Calculated properties

Within r2SCAN+rVV10, SmAsS (Pnma) (remark: 4f levels left out) is found to have a calculated Eg of 0.00 eV.